We ran LAK on r²SCAN geometries on In-doped Si3Ge (P-4m2, 1.04% of Si sites substituted, 3.8×10²⁰ cm⁻³) (ordered alloy, periodic array of neutral dopants, site beside 2 Si and 2 Ge, at the undoped r2SCAN lattice, site symmetry mm2, no spin-orbit coupling) (remark: not checked against measurements; another form is close in energy, and other methods may prefer it) and found that its no. of itinerant holes per dopant atom is 1.